First-principles data

r2SCAN meta-GGA run on CaPd5C3 in P3 (remark: the magnetic order is undecided) finished: largest atomic moment = 0.14 μB, magnetisation = 0.02 T, size of the spin polarisation at Fermi level = 19 %, lead of parallel spins over the best other order = 1 meV per magnetic atom
r2SCAN meta-GGA run on Zn3BN3 in Pnma finished: volume = 12 Å³/atom
r2SCAN meta-GGA run on SrMo5O8 in P21/c, (012) surface (remark: may be polar) finished: surface energy = 1.3 J/m2
r2SCAN meta-GGA run on SrRhN2 in P4/mmm finished: net moment = 0.0 μB/atom
the relaxation of a second structure type (r²SCAN) run on Mg2NF in R-3m finished: calculated change of the functional's gap to the chalcopyrite form = 0.27 eV, change of volume to the chalcopyrite form = 21.1 %
r2SCAN meta-GGA run on MnIrGa in I-4m2 finished: gain of a non-collinear order over the lowest collinear one = 12.5 meV per magnetic atom, gain of a non-collinear order with the crystal held = 38.6 meV per magnetic atom, gain of a non-coplanar order over the lowest flat or collinear one = 11.6 meV per magnetic atom, gain of the lowest order found, collinear or not, over the try's own = 12.5 meV per magnetic atom, angle between the nearest spins that lie on no one line = 109 °, net moment per magnetic atom with spins free to turn = 0.00 μB
r2SCAN meta-GGA run on MgBe2P2 in P-3m1 finished: shear modulus = 64 GPa, Young's modulus = 157 GPa
r²SCAN+DMFT at 600 K with a fixed double counting, paramagnetic run on PtNi3Si4 in P21/m finished: paramagnet's gap by DMFT = 0.0 eV, mass enhancement by DMFT = 1.09, electronic heat capacity coefficient γ by DMFT, per formula unit = 4.9 mJ/(mol K²), largest instantaneous local moment along one axis by DMFT = 0.95 μB, paramagnet's largest lasting local moment along one axis by DMFT = 0.04 μB